DFT results

MoRu2Ni [#187] (at a pressure of 1.5 GPa) was studied in WC, where its computed band gap equals 0.0 eV.